DFT results

crystal; space group; theory; Ti 3d PDOS per atom integrated over occupied states; titanium 3d band centre (filled states only, Fermi level at zero) [eV]; Mo 4d PDOS per atom integrated over occupied states; molybdenum 4d band centre (filled states only, Fermi level at zero) [eV]
TiMo; Cmmm; r²SCAN; 2.9; -1.37; 5.4; -1.99